Calculated properties

trigonal Pd3P2S8(0001) deposited on rhombohedral SnSb2Te4(0001)
functional: r2SCAN+rVV10
W_sep: 0.0999 J/m²
shortest distance across the interface: 3.31 Å
interface dipole: 0.0777 eV

Immm LiC(101) on P63/mmc MoSe2(0001)
functional: r2SCAN+rVV10
W_sep: 0.279 J/m²
shortest distance across the interface: 3.00 Å
interface dipole: -0.220 eV

face-centered cubic Au(110) deposited on orthorhombic perovskite CaMnO3(100)
functional: r2SCAN+rVV10
remark: this method failed a lab check: work of separation
W_sep: 1.27 J/m²

rhombohedral CdCN2(01-12) deposited on tetragonal WO3(001)
functional: r2SCAN+rVV10
W_sep: 0.417 J/m²
shortest distance across the interface: 2.34 Å
interface dipole: -1.10 eV

body-centered cubic Ta(110) deposited on cubic MgSe(100)
functional: r2SCAN+rVV10
remark: this method failed a lab check: work of separation
W_sep: 1.51 J/m²

F-43m GaN(110) on R-3m CaCN2(01-12)
functional: r2SCAN+rVV10
W_sep: 0.972 J/m²
shortest distance across the interface: 2.06 Å
interface dipole: 1.53 eV

Im-3m Li(110) on Fm-3m Ag(110), fit 4
functional: r2SCAN+rVV10
W_sep: 1.81 J/m²
shortest distance across the interface: 2.59 Å
Φ(film) − Φ(substrate): -1.00 eV

tetragonal Bi2O2Se(103) deposited on rhombohedral double perovskite Ba2BiSbO6(11-20)
functional: r2SCAN+rVV10
W_sep: 0.770 J/m²
shortest distance across the interface: 2.20 Å
interface dipole: 0.248 eV

trigonal Ta2C(01-11) deposited on monoclinic CaGa4O7(110), lattice match 2
functional: r2SCAN+rVV10
remark: this method failed a lab check: work of separation
W_sep: 2.25 J/m²

R-3m KLaO2(0001) on P63/mmc MoTe2(0001)
functional: r2SCAN+rVV10
W_sep: 0.304 J/m²
shortest distance across the interface: 3.70 Å
interface dipole: -2.71 eV

SiC(110) [F-43m] deposited on monoclinic ZnSiO3(110)
functional: r2SCAN+rVV10
W_sep: 2.37 J/m²
shortest distance across the interface: 1.63 Å
interface dipole: -0.545 eV

Fm-3m MgO(100) on P-4m2 InGaP2(001) [zincblende (100)], fit 2
functional: r2SCAN+rVV10
W_sep: 0.772 J/m²
shortest distance across the interface: 1.99 Å
interface dipole: -1.80 eV

cubic CoSi2(111) deposited on hexagonal Ru(0001)
functional: r2SCAN+rVV10
W_sep: 4.39 J/m²
shortest distance across the interface: 2.28 Å
Φ(film) − Φ(substrate): 0.0968 eV

rhombohedral As(0001) deposited on body-centered cubic W(111)
functional: r2SCAN+rVV10
W_sep: 3.25 J/m²
shortest distance across the interface: 2.55 Å
Φ(film) − Φ(substrate): 0.428 eV

Pnma LaLuO3(100) on R-3m NaErS2(10-14)
functional: r2SCAN+rVV10
W_sep: 1.06 J/m²
shortest distance across the interface: 2.14 Å
interface dipole: -0.393 eV

Fm-3m NiSi2(110) on Fd-3m Ca2Ta2O7(110)
functional: r2SCAN+rVV10
remark: this method failed a lab check: work of separation
W_sep: 0.806 J/m²

body-centered cubic Li(111) deposited on hexagonal Hf3Al3C5(0001)
functional: r2SCAN+rVV10
W_sep: 2.03 J/m²
shortest distance across the interface: 2.51 Å
Φ(film) − Φ(substrate): -0.327 eV

F-43m NdPdBi(110) on P3221 SiO2(01-11)
functional: r2SCAN+rVV10
W_sep: 1.24 J/m²
shortest distance across the interface: 2.22 Å
interface dipole: -0.869 eV

trigonal Sm2O2S(01-11) deposited on cubic Si(100), lattice match 3
functional: r2SCAN+rVV10
W_sep: 1.20 J/m²
shortest distance across the interface: 1.72 Å
interface dipole: -1.91 eV

cubic LaPb3(100) deposited on cubic C(100)
functional: r2SCAN+rVV10
remark: this method failed a lab check: work of separation
W_sep: 2.49 J/m²

Cmcm ScGe(010) on Fm-3m Cu(111), fit 4
functional: r2SCAN+rVV10
W_sep: 2.29 J/m²
shortest distance across the interface: 2.51 Å
Φ(film) − Φ(substrate): -2.18 eV

cubic Mo3Si(100) deposited on cubic NiMnSb(111), lattice match 2
functional: r2SCAN+rVV10
W_sep: 3.59 J/m²
shortest distance across the interface: 2.38 Å
Φ(film) − Φ(substrate): 0.267 eV

Co(0001) coating on LaOBr(001)
functional: r2SCAN+rVV10
remark: this method failed a lab check: a work of adhesion's change between two substrates
W_sep: 0.500 J/m²
work of adhesion (limited to the metal's work of cohesion): 0.503 J/m²
contact angle (CA): 143 deg

cubic YIr2(110) deposited on orthorhombic PtSi(101)
functional: r2SCAN+rVV10
W_sep: 3.99 J/m²
shortest distance across the interface: 2.31 Å
Φ(film) − Φ(substrate): -0.627 eV

rhombohedral Ba2NF(0001) deposited on zircon-type ZrSiO4(100)
functional: r2SCAN+rVV10
W_sep: 1.14 J/m²
shortest distance across the interface: 2.03 Å
interface dipole: -0.948 eV

hexagonal BeO(10-10) deposited on low-temperature CrI3(0001)
functional: r2SCAN+rVV10
W_sep: 0.287 J/m²
shortest distance across the interface: 3.25 Å
interface dipole: 0.0580 eV

R3c Ag3AsSe3(11-20) on P42/mnm MgF2(110)
functional: r2SCAN+rVV10
W_sep: 0.345 J/m²
shortest distance across the interface: 2.43 Å
interface dipole: 0.0666 eV

cubic Cu3NbSe4(110) deposited on tetragonal CuGaSe2(110)
functional: r2SCAN+rVV10
W_sep: 0.664 J/m²
shortest distance across the interface: 2.31 Å
interface dipole: -0.184 eV

cubic BP(110) deposited on hexagonal MoTe2(0001)
functional: r2SCAN+rVV10
W_sep: 0.348 J/m²
shortest distance across the interface: 3.59 Å
interface dipole: 0.215 eV

Ir(111) coating on Ta2O5(111)
functional: r2SCAN+rVV10
remark: this method failed a lab check: a work of adhesion's change between two substrates
W_sep: 1.32 J/m²
work of adhesion (limited to the metal's work of cohesion): 1.32 J/m²
contact angle (CA): 123 deg

Fm-3m HfN(100) on P63/mmc BN(0001)
functional: r2SCAN+rVV10
remark: this method failed a lab check: work of separation
W_sep: 0.539 J/m²

C2/m Ga4GeO8(001) on R-3m CuCrO2(1-102)
functional: r2SCAN+rVV10
W_sep: 2.08 J/m²
shortest distance across the interface: 1.93 Å
interface dipole: 1.25 eV